Q: What does BLYP give for FeRuCaSi2 in #119?
A: The electronic DOS in a window of about ±0.4 eV centered on the Fermi energy is 0.737 states/eV per atom.

Q: What does BLYP give for a neutral Sn-on-Ca antisite in Ca2Zn3Ga4Sn in P-4m2 (30-atom cell)?
A: The electronic DOS in a window of about ±0.4 eV centered on the Fermi energy is 0.270 states/eV per atom.